Computed values

O_i near the SiO2/4H-SiC(1-100) interface, 1.8 Å into 4H-SiC from interface 2, bonded to 1 C + 1 Si at charge +2 and to 3 Si at charge -2 / r2SCAN (remark: one site in one model; shallow levels aren't counted; includes a wider rearrangement of the stack; the defect moves or rebonds away from this site) / stable charge state across the 4H-SiC band gap: 0.00 e
a C dangling bond (backed by three Si) with N in place of the C near the interface of Al2O3 on 4H-SiC(0001), 1.0 Å into the 4H-SiC from interface 2, the C face, (000-1), of 4H-SiC against Al2O3 / HSE06 (remark: one site in one model; shallow levels aren't counted) / stable charge state across the 4H-SiC band gap: 0.00 e